Simulation summary

formula  system  theory  remark  standard deviation σ of the entire In, Ga and H hyperfine pattern in ESR [mT]  overall ESR hyperfine broadening from In, Ga and H nuclei (standard deviation σ, single dominant nucleus excluded) [mT]  fractional spin participation ratio in a supercell of approximately 170 atoms
low-density a-InGaZnO4 (ρ = 5.53 g/cm³)  O vacancy (charge +1; the missing O was bonded to 3 In and 1 Ga; nearest metals In at 1.8 Å, Ga at 2.0 Å, In at 2.5 Å, In at 2.6 Å and Zn at 3.2 Å)  r²SCAN  not checked against measurements; a learned potential made the glass; this form is never the stable one in HSE06  189.1  31.0  0.059